Computed values

Q: What does r2SCAN give for RuAl2 [I4/mmm] (+2.25% uniaxial strain along [001])?
A: The energy relative to the unstrained structure is 4.578 meV/atom and the tension-positive uniaxial stress is 4.659 GPa.

Task: estimate the r2SCAN result for MgZnS2 [I-42d] (+3% uniaxial strain along [110]).
Answer: energy relative to the unstrained structure 3.993 meV/atom and tension-positive uniaxial stress 2.006 GPa

Task: estimate the LDA result for TaScO4 [I-4m2] (uniaxial strain ∥ [001]: -2.25%).
Answer: energy relative to the unstrained structure 3.099 meV/atom and tension-positive uniaxial stress -3.125 GPa

Task: estimate the r2SCAN result for Ag3PS4 [P-43m] (biaxially strained by +1.5% in the (111) plane).
Answer: energy relative to the unstrained structure 2.107 meV/atom and mean in-plane stress σ_∥ (positive = tensile) 1.028 GPa

Task: estimate the r2SCAN+D4 result for ordered InP0.75Sb0.25 [Amm2] ((100) in-plane biaxial strain of +1.5%, no out-of-plane cell relaxation).
Answer: energy relative to the unstrained structure 5.304 meV/atom and mean in-plane stress σ_∥ (positive = tensile) 2.007 GPa

Q: What does PBEsol give for Mg2SiO4 [P-3m1] (-1.2% uniaxial strain along [1-100])?
A: The energy relative to the unstrained structure is 0.663 meV/atom and the tension-positive uniaxial stress is -1.717 GPa.

Q: What does optB88-vdW give for PtRbO6Cl [P312] (uniaxial strain ∥ [0001]: +0.5%)?
A: The energy relative to the unstrained structure is 0.073 meV/atom and the tension-positive uniaxial stress is 0.318 GPa.

Task: estimate the rVV10 result for PtSnS2Se2 [C2/m] (uniaxial strain ∥ [001]: +0.8%).
Answer: energy relative to the unstrained structure 0.453 meV/atom and tension-positive uniaxial stress 0.791 GPa

Task: estimate the PET-MAD-S 1.6 (machine-learned potential) result for Pb2Y [Cmcm] (biaxially strained by -0.75% in the (100) plane).
Answer: energy relative to the unstrained structure 0.734 meV/atom and mean in-plane stress σ_∥ (positive = tensile) -0.556 GPa

Q: What does optB88-vdW give for AuKO2 [Cmcm] (biaxially strained by -0.75% in the (001) plane)?
A: The energy relative to the unstrained structure is 0.481 meV/atom and the mean in-plane stress σ_∥ (positive = tensile) is -0.537 GPa.

Task: estimate the MACE-MPA-0 (machine-learned potential) result for Ni4CdSc [F-43m] (uniaxial strain ∥ [001]: +2%).
Answer: energy relative to the unstrained structure 2.398 meV/atom and tension-positive uniaxial stress 2.785 GPa

Task: estimate the Stillinger-Weber (force field) result for Hg2Zn4S3Se3 [P3m1] (+2% uniaxial strain along [0001]).
Answer: energy relative to the unstrained structure 2.427 meV/atom and tension-positive uniaxial stress 1.692 GPa

Q: What does PET-OMat-S (machine-learned potential) give for ordered AlP0.5Sb0.5 [P3m1] (uniaxial strain ∥ [11-20]: +1.5%)?
A: The energy relative to the unstrained structure is 1.385 meV/atom and the tension-positive uniaxial stress is 1.193 GPa.

Q: What does PBEsol give for ordered Mg0.75Zn0.25O [R-3m] (uniaxial strain ∥ [0001]: -1.5%)?
A: The energy relative to the unstrained structure is 2.196 meV/atom and the tension-positive uniaxial stress is -4.518 GPa.

Q: What does vdW-DF3-opt1 give for delafossite CuYO2 [R-3m] (biaxially strained by +2% in the (11-20) plane)?
A: The energy relative to the unstrained structure is 8.970 meV/atom and the mean in-plane stress σ_∥ (positive = tensile) is 5.069 GPa.

Task: estimate the PET-OMAD-S (machine-learned potential) result for AuCaSrSb [F-43m] (uniaxial strain ∥ [100]: +1.5%).
Answer: energy relative to the unstrained structure 0.984 meV/atom and tension-positive uniaxial stress 0.758 GPa

Task: estimate the PBEsol result for Na2CuAs [Cmcm] (+1% uniaxial strain along [001]).
Answer: energy relative to the unstrained structure 0.314 meV/atom and tension-positive uniaxial stress 0.485 GPa

Q: What does GFN1-xTB (tight binding) give for BeTe [F-43m] (+1.12% shear strain between [110] and [001])?
A: The energy relative to the unstrained structure is 0.621 meV/atom and the shear stress is 0.839 GPa.

Q: What does AM05 give for ordered Ga1.5Al0.5NP [Cm] (uniaxial strain ∥ [010]: +1.5%)?
A: The energy relative to the unstrained structure is 1.991 meV/atom and the tension-positive uniaxial stress is 2.639 GPa.

Task: estimate the PET-OMat-S+D3(BJ) (machine-learned potential) result for PtSn2S4Se2 [C2/m] ((100) in-plane biaxial strain of +1%, no out-of-plane cell relaxation).
Answer: energy relative to the unstrained structure 1.747 meV/atom and mean in-plane stress σ_∥ (positive = tensile) 1.230 GPa

Task: estimate the MS-PBEl result for Cd2K2OSe2 [C2/m] ((010) in-plane biaxial strain of +3%, no out-of-plane cell relaxation).
Answer: energy relative to the unstrained structure 7.387 meV/atom and mean in-plane stress σ_∥ (positive = tensile) 1.419 GPa

Q: What does r2SCAN+D3(BJ) give for Sn2PtPdS8 [P-1] (biaxially strained by +1.2% in the (100) plane)?
A: The energy relative to the unstrained structure is 3.432 meV/atom and the mean in-plane stress σ_∥ (positive = tensile) is 2.174 GPa.

Q: What does r2SCAN give for Rb2TeO3 [P321] (biaxially strained by -0.75% in the (0001) plane)?
A: The energy relative to the unstrained structure is 0.482 meV/atom and the mean in-plane stress σ_∥ (positive = tensile) is -0.446 GPa.

Task: estimate the PET-OMat-S (machine-learned potential) result for CoHfGe2 [P4/nmm] ((110) in-plane biaxial strain of +4.5%, no out-of-plane cell relaxation).
Answer: energy relative to the unstrained structure 54.98 meV/atom and mean in-plane stress σ_∥ (positive = tensile) 11.00 GPa

Q: What does SevenNet-0 (machine-learned potential) give for PbSnGe3Si3 [Pm] (biaxially strained by +1.6% in the (001) plane)?
A: The energy relative to the unstrained structure is 2.748 meV/atom and the mean in-plane stress σ_∥ (positive = tensile) is 1.050 GPa.

Task: estimate the PET-MAD-S 1.6 (machine-learned potential) result for FeSi [Pm-3m] (biaxially strained by -2% in the (111) plane).
Answer: energy relative to the unstrained structure 13.74 meV/atom and mean in-plane stress σ_∥ (positive = tensile) -11.34 GPa

Task: estimate the PET-MAD-S 1.6+D3(BJ) (machine-learned potential) result for BiSeBr [P63mc] (+0.75% biaxial strain in the (0001) plane).
Answer: energy relative to the unstrained structure 0.635 meV/atom and mean in-plane stress σ_∥ (positive = tensile) 0.424 GPa

Q: What does PBEsol give for CuF3 [P6_322] (biaxially strained by -2% in the (10-10) plane)?
A: The energy relative to the unstrained structure is 4.013 meV/atom and the mean in-plane stress σ_∥ (positive = tensile) is -3.006 GPa.

Task: estimate the MACE-MPA-0 (machine-learned potential) result for CaK2Cl4 [C2/m] (biaxially strained by -1% in the (010) plane).
Answer: energy relative to the unstrained structure 0.641 meV/atom and mean in-plane stress σ_∥ (positive = tensile) -0.356 GPa

Task: estimate the SG4 result for Cu3Au-type SnPd3 ((111) in-plane biaxial strain of +1.5%, no out-of-plane cell relaxation).
Answer: energy relative to the unstrained structure 8.627 meV/atom and mean in-plane stress σ_∥ (positive = tensile) 5.676 GPa

Task: estimate the PBEsol result for C [Fd-3m] (applied [110]–[001] shear of +4.5%).
Answer: energy relative to the unstrained structure 20.36 meV/atom and shear stress 25.77 GPa

Task: estimate the rev-vdW-DF2 result for TeSe2 [C2/m] (-4.5% biaxial strain in the (100) plane, other dimensions held).
Answer: energy relative to the unstrained structure 33.68 meV/atom and mean in-plane stress σ_∥ (positive = tensile) -4.067 GPa